r2SCAN+rVV10 with HSE06 band edges predicts that a magnesium atom occupying an aluminum lattice site in Sr$_2$YAlTe$_5$ (Cmc2$_1$) (in the growth limit that most favours this defect) has a formation energy for E$_F$ in the middle of the band gap of 0.12 eV.